{"formula": "Li2Pt3Ge", "sg": "P4332", "xc": "DFT-r2SCAN", "r.m.s. velocity on the Fermi surface [10⁵ m/s]": 5.08, "plasma frequency along the a axis [eV]": 3.72, "b-axis plasma frequency [eV]": 3.72, "plasma frequency along the c axis [eV]": 3.72}
{"formula": "hexagonal Hf2InN", "sg": "P63/mmc, no. 194", "xc": "DFT-r2SCAN", "r.m.s. velocity on the Fermi surface [10⁵ m/s]": 5.57, "plasma frequency along the a axis [eV]": 4.21, "b-axis plasma frequency [eV]": 4.21, "plasma frequency along the c axis [eV]": 3.75}
{"formula": "anti-CdI2-type tantalum hemicarbide", "xc": "DFT-r2SCAN", "r.m.s. velocity on the Fermi surface [10⁵ m/s]": 6.19, "plasma frequency along the a axis [eV]": 3.74, "b-axis plasma frequency [eV]": 3.74, "plasma frequency along the c axis [eV]": 4.13}
{"formula": "MgHf2N3", "sg": "Pnma", "xc": "DFT-r2SCAN", "r.m.s. velocity on the Fermi surface [10⁵ m/s]": 8.08, "plasma frequency along the a axis [eV]": 4.07, "b-axis plasma frequency [eV]": 6.11, "plasma frequency along the c axis [eV]": 4.24}
{"formula": "tetragonal Zr3InH2", "sg": "P4/mmm, no. 123", "xc": "DFT-r2SCAN", "r.m.s. velocity on the Fermi surface [10⁵ m/s]": 4.29, "plasma frequency along the a axis [eV]": 3.89, "b-axis plasma frequency [eV]": 3.89, "plasma frequency along the c axis [eV]": 2.98}
{"formula": "orthorhombic LuPd2Si", "sg": "Pnma, no. 62", "xc": "DFT-r2SCAN", "r.m.s. velocity on the Fermi surface [10⁵ m/s]": 3.92, "plasma frequency along the a axis [eV]": 2.32, "b-axis plasma frequency [eV]": 3.31, "plasma frequency along the c axis [eV]": 2.20}
{"formula": "LuNiSi2", "sg": "Cmcm", "xc": "DFT-r2SCAN", "r.m.s. velocity on the Fermi surface [10⁵ m/s]": 6.62, "plasma frequency along the a axis [eV]": 5.22, "b-axis plasma frequency [eV]": 4.01, "plasma frequency along the c axis [eV]": 5.28}
{"formula": "cubic ScHf3N4", "sg": "Pm-3m, no. 221", "xc": "DFT-r2SCAN", "r.m.s. velocity on the Fermi surface [10⁵ m/s]": 10.65, "plasma frequency along the a axis [eV]": 8.01, "b-axis plasma frequency [eV]": 8.01, "plasma frequency along the c axis [eV]": 8.01}
{"formula": "orthorhombic V3C", "sg": "Cmcm, no. 63", "xc": "DFT-r2SCAN", "r.m.s. velocity on the Fermi surface [10⁵ m/s]": 3.80, "plasma frequency along the a axis [eV]": 3.92, "b-axis plasma frequency [eV]": 4.12, "plasma frequency along the c axis [eV]": 3.84}
{"formula": "orthorhombic Sr4TlSn3", "sg": "Pmm2, no. 25", "xc": "DFT-r2SCAN", "r.m.s. velocity on the Fermi surface [10⁵ m/s]": 4.96, "plasma frequency along the a axis [eV]": 1.97, "b-axis plasma frequency [eV]": 3.13, "plasma frequency along the c axis [eV]": 0.68}
{"formula": "cubic Rh3Sb", "sg": "Pm-3m, no. 221", "xc": "DFT-r2SCAN", "r.m.s. velocity on the Fermi surface [10⁵ m/s]": 4.47, "plasma frequency along the a axis [eV]": 3.58, "b-axis plasma frequency [eV]": 3.58, "plasma frequency along the c axis [eV]": 3.58}
{"formula": "trigonal La3Bi2Se", "sg": "P-3m1, no. 164", "xc": "DFT-r2SCAN", "r.m.s. velocity on the Fermi surface [10⁵ m/s]": 5.31, "plasma frequency along the a axis [eV]": 3.07, "b-axis plasma frequency [eV]": 3.07, "plasma frequency along the c axis [eV]": 2.10}
{"formula": "hexagonal dinickel germanide (Ni2Ge)", "sg": "P63/mmc, no. 194", "xc": "DFT-r2SCAN", "r.m.s. velocity on the Fermi surface [10⁵ m/s]": 4.48, "plasma frequency along the a axis [eV]": 5.72, "b-axis plasma frequency [eV]": 5.72, "plasma frequency along the c axis [eV]": 4.17}
{"formula": "hexagonal Ti2Ge", "sg": "P63/mmc, no. 194", "xc": "DFT-r2SCAN", "r.m.s. velocity on the Fermi surface [10⁵ m/s]": 2.13, "plasma frequency along the a axis [eV]": 0.58, "b-axis plasma frequency [eV]": 0.58, "plasma frequency along the c axis [eV]": 0.77}
{"formula": "orthorhombic Y2Ni2Ga", "sg": "Immm, no. 71", "xc": "DFT-r2SCAN", "r.m.s. velocity on the Fermi surface [10⁵ m/s]": 4.34}
{"formula": "rhombohedral Pb4As3", "sg": "R-3m, no. 166", "xc": "DFT-r2SCAN", "r.m.s. velocity on the Fermi surface [10⁵ m/s]": 7.57, "plasma frequency along the a axis [eV]": 4.59, "b-axis plasma frequency [eV]": 4.59, "plasma frequency along the c axis [eV]": 3.41}